Formula & Space group & System & Theory & Result \\
\hline
monoclinic SnPt$_3$S$_2$Se$_6$ & P2/m & - & PBE+D3(BJ) & formation enthalpy -0.4 eV/atom \\
Sc2InN3 & P-3m1 & (10-10) surface, 5.6 Å film & PET-OMat-S (machine-learned potential) & surface energy γ 2.4 J m⁻² \\
orthorhombic Li$_9$Bi$_2$Sb(001) slab & Immm & 14.0 Å film & optB88-vdW & electron affinity (EA) 3.3 eV \\
wurtzite aluminium arsenide(10-10) slab & P6$_3$mc & 6.9 Å film & PBEsol & surface energy γ 0.7 J m⁻² \\